Calculations on CuNiSc in Pnma with r2SCAN meta-GGA yield a crystal density of 6.35 g/cm^3, a decomposition energy (negative if stable) of 38 meV per atom, an atomization energy per atom of 4.52 eV per atom and a DOS(EF) of 0.57 per eV per atom.
With r2SCAN meta-GGA, we obtain for a CRh₃Sm(211) slab in Pm3̄m a specific surface energy of 1.9 J/m².
Calculations on Pb₂SSe in R3̄m with r2SCAN meta-GGA yield an elastic shear modulus of 31 GPa and a Young's modulus E of 77 GPa.
With r2SCAN meta-GGA, we obtain for Fe2Co5Ge in Pbam a bulk modulus B of 187 GPa.